Computed values

the gas-phase dissociative electron attachment e⁻ + AlH(SiH3) → Al(SiH3) + H⁻ by r2SCAN-D4//ωB97X-D3(BJ) (remark: not checked against measurements) => thermochemical threshold E_th(0 K) 1.74 eV
dissociative ionization of gas-phase AsHF by electron impact to give AsH⁺ + F + 2e⁻ by PBE0-D3(BJ)//ωB97X-D3(BJ) (remark: not checked against measurements) => thermochemical threshold E_th(0 K) 13.77 eV
AlCl3⁻/AlCl3(py) DEA channel (gas phase, intact pyridine as the neutral fragment), py: pyridine by PBE0-D3(BJ)//ωB97X-D3(BJ) (remark: not checked against measurements) => thermochemical threshold E_th(0 K) 0.32 eV
the gas-phase ion-pair formation e⁻ + MoCl4(PMe3)2 → MoCl4(PMe3)⁻ + PMe3⁺ + e⁻ by r2SCAN-D4//ωB97X-D3(BJ) (remark: not checked against measurements) => thermochemical threshold E_th(0 K) 6.33 eV
gas-phase ion-pair formation e⁻ + MgCl(OiPr) → Mg(OiPr)⁺ (rearranged) + Cl⁻ + e⁻ by r2SCAN-D4//ωB97X-D3(BJ) (remark: not checked against measurements) => thermochemical threshold E_th(0 K) 8.28 eV
the gas-phase dissociative electron attachment e⁻ + TeO2F → TeOF⁻ + O by r2SCAN-D4//ωB97X-D3(BJ) (remark: not checked against measurements) => thermochemical threshold E_th(0 K) 0.87 eV
gas-phase ion-pair formation e⁻ + AlH3(SMe2) → AlH3⁻ + Me2S⁺ + e⁻ by r2SCAN-D4//ωB97X-D3(BJ) (remark: not checked against measurements) => thermochemical threshold E_th(0 K) 8.80 eV
polar dissociation of an isolated SnF4(AsH3) molecule to SnF4⁻ and AsH3⁺ by electron impact by PBE0-D3(BJ)//ωB97X-D3(BJ) (remark: not checked against measurements) => thermochemical threshold E_th(0 K) 7.68 eV